DFT results

lutetium osmium silicide Lu3Os4Si13 (Pm-3n) by DFT (r2SCAN) → Os quadrupolar coupling magnitude 63.6 MHz, highest nuclear quadrupole resonance frequency of osmium 31.8 MHz
POF (P21) by r2SCAN+rVV10 → u_rms(P) along a at 298 K 0.183 Å, square root of the b-axis mean-square displacement of P at 298 K 0.129 Å, u_rms of P along c at 298 K 0.150 Å, u_rms(O) along a at 298 K 0.180 Å, square root of the b-axis mean-square displacement of O at 298 K 0.135 Å, u_rms of O along c at 298 K 0.174 Å
W3MoS8 (P-6m2), holes by r2SCAN with spin–orbit coupling (remark: The undoped crystal's own electrons and holes change the coefficient by 10 μV/K or more up to 10¹⁸ per cm³ at 900 K, and the second set's often at heavier doping and lower temperature too. Those values hang on the gap, and on giving electrons and holes the same relaxation time. r2SCAN usually makes a gap too narrow) → maximum S²σ/τ at 300 K 4.9 ×10¹⁰ W/(m K² s), maximum S²σ/τ at 600 K 13 ×10¹⁰ W/(m K² s), maximum S²σ/τ at 900 K 24 ×10¹⁰ W/(m K² s)
cesium bismuth fluoride Cs3BiF7 (Cm) by DFT (r2SCAN) → minimum Bi–F interatomic distance 2.17 Å, minimum Cs–F interatomic distance 2.88 Å
intermetallic La5Ir2Au (I4/mcm) by DFT (r2SCAN) → zz component of the Ir electric-field-gradient tensor in its principal axis system -10.8 ×10²¹ V/m², EFG asymmetry (Ir) 0.75, Ir quadrupolar coupling magnitude 213 MHz, highest nuclear quadrupole resonance frequency of iridium 116 MHz, zz component of the Au electric-field-gradient tensor in its principal axis system -10.3 ×10²¹ V/m², EFG asymmetry (Au) 0.00
MgGa4O7 (C2/c), Mg on Ga's site, site 8f at 0.12 0.44 0.71, in the growth that favours it most by r2SCAN with HSE06 band edges → ΔHf (EF = E_VBM + Eg/2) 1.53 eV
C15H9BrN2O (P-1) by r2SCAN+rVV10 shifted to the HSE06 gap → Abbe value 7.3
HoPS (Pnma) by DFT (r2SCAN) → polaron mass for electrons 0.33 m₀
intermetallic Ni3Pd (I4/mmm) by r2SCAN with spin–orbit coupling → magnetocrystalline anisotropy constant 0.23 MJ/m³, anisotropy field 0.85 T
intermetallic La2AuSn3 (Fmmm) by DFT (r2SCAN) → zz component of the Au electric-field-gradient tensor in its principal axis system 8.33 ×10²¹ V/m², EFG asymmetry (Au) 0.34, Au quadrupolar coupling magnitude 110 MHz, highest nuclear quadrupole resonance frequency of gold 56.1 MHz
Bi2O2Se(103)/orthorhombic perovskite BaTiO3(010) by r2SCAN+rVV10 with HSE06 band edges (remark: this method missed its lab check) → ΔEc (film relative to the substrate) -0.95 eV
Nd2Cu(SO4)2(TeO3)2 (P-1), at T = 300 K by DFT (r2SCAN) → lattice contribution to the thermal conductivity 2.4 W/(m K), κ_lat without phonon-isotope scattering 2.4 W/(m K), lattice thermal conductivity of a polycrystal with 100 nm grains 1.9 W/(m K), lattice thermal diffusivity αL 1.2 mm²/s, heat-capacity-weighted mean anharmonic linewidth relative to frequency (%) 2.0
Ca3Se2S (Immm) by r2SCAN+rVV10 and r2SCAN → m_pol (holes) 0.88 m₀
cadmium beryllium selenide CdBe2Se3 (Fdd2) by DFT (r2SCAN) → m_pol (holes) 0.80 m₀
Ag(001)/SiO2(0001) (quartz type) by r2SCAN+rVV10 → equilibrium interfacial distance d0 2.98 Å
Na2S4O6·2H2O (C2) by DFT (r2SCAN) → u_rms(S) along a at 298 K 0.142 Å, square root of the b-axis mean-square displacement of S at 298 K 0.140 Å, u_rms of S along c at 298 K 0.135 Å, u_rms(O) along a at 298 K 0.179 Å, square root of the b-axis mean-square displacement of O at 298 K 0.154 Å, u_rms of O along c at 298 K 0.169 Å
BiSe2(100)/InP(110) by r2SCAN+rVV10 with HSE06 band edges → ΔEv (film relative to the substrate) 0.47 eV, ΔEc (film relative to the substrate) -0.21 eV
PbxSn1−xSe (x = 0.622) (Fm-3m), random mixed crystal by hybrid DFT (HSE06) → theoretical bandgap 0.35 eV
Zn2GaO2N (Cmc21), vacancy on the Ga sublattice (VGa) by hybrid DFT (HSE06) → charge-state transition level (+3/+1) referenced to the VBM 0.99 eV
intermetallic Ni6Cu2Al (P42/mnm) by r2SCAN with spin–orbit coupling → magnetocrystalline anisotropy constant -0.015 MJ/m³, MAE -0.0015 meV per magnetic atom
strontium iridium silver germanide SrIrAgGe (P4/nmm), 193Ir Mössbauer resonance by DFT (r2SCAN) → electric quadrupole splitting at the iridium nucleus 2.56 mm/s, zz component of the Ir electric-field-gradient tensor in its principal axis system 16.6 ×10²¹ V/m², EFG asymmetry (Ir) 0.00
PtSi3P2 (P1) by DFT (r2SCAN) → u_rms(P) along a at 298 K 0.066 Å, square root of the b-axis mean-square displacement of P at 298 K 0.063 Å, u_rms of P along c at 298 K 0.066 Å
manganese palladium phosphide MnPd7P2 (I4/mmm) by r2SCAN with spin–orbit coupling → orbital magnetic moment of manganese with spins along c 0.013 Bohr magnetons, Mn orbital moment for magnetization along the a axis 0.013 Bohr magnetons
zirconium platinum carbide Zr3PtC (Imma) by DFT (r2SCAN) → zz component of the Pt electric-field-gradient tensor in its principal axis system -10.7 ×10²¹ V/m², EFG asymmetry (Pt) 0.18